According to r²SCAN, CaAuGa3 (Cmcm) has a width of hyperbolic range of 0.00 eV and a mean interband ε2 from 800 to 2500 nm of 33.
At the r²SCAN level, La2MgPt4Sn3 (P-4m2) shows a width of hyperbolic range of 0.00 eV and a mean interband ε2 from 800 to 2500 nm of 34.